DFT results

With r²SCAN+U, we obtain for SnV3O8 in P1 a J_s of 0.28 T.
With r2SCAN, we obtain for SnO₅S in C2/c a Sn phonon band center of 196 cm^-1, a S phonon band center of 693 cm^-1 and an O phonon band center of 506 cm^-1.
With r²SCAN + spin-orbit coupling, we obtain for electrons in Mg2TeO5 in C2/c a Seebeck coefficient (1e+18 cm⁻³ doping, 600 K) of -486 μV/K, a Seebeck coefficient (1e+19 cm⁻³ doping, 600 K) of -291 μV/K and a Seebeck coefficient (1e+20 cm⁻³ doping, 600 K) of -120 μV/K.
With r²SCAN+rVV10 and r²SCAN, we obtain for In₂AlSb₃ (indium aluminum antimonide) in I4̄m2 a mean longitudinal optical phonon energy of 25 meV.